Within LDA, a sheet of WMoTe4 is found to have an ionization energy of 5.07 eV. Experimentally, In2O3 (Ia-3) has an ionisation energy of 8.15 eV. Within PBEsol, a (0001) slab of corundum-type indium oxide (4.8 Å thick) is found to have an ionization energy of 5.61 eV. An isolated sheet of hafnium disulfide was studied in HSE06@PBE, where its ionization energy equals 6.80 eV. An isolated sheet of HfPtS4 (hafnium platinum sulfide) (space group No. 10) (1 layer thick) was studied in rev-vdW-DF2 (remark: doubtful: the cell's symmetry or starting geometry may have kept it from a lower structure), where its ionization energy equals 6.19 eV. An isolated sheet of bismuth telluride was studied in LAK, where its ionization energy equals 5.57 eV. Experimentally, LiF (Fm-3m) has an ionisation energy of 12 eV (approximate value, top of F 2p valence band). A (001) slab of lithium fluoride (space group No. 225) (17.6 Å thick) was studied in PBE+D3(BJ), where its ionization energy equals 7.80 eV. A (11-20) slab of SbPbAsO6 (space group No. 149) (7.8 Å thick) was studied in r2SCAN, where its ionization energy equals 7.49 eV. Within PBEsol, a (100) slab of monoclinic GaAlO3 (space group No. 12) (11.8 Å thick) is found to have an ionization energy of 7.18 eV.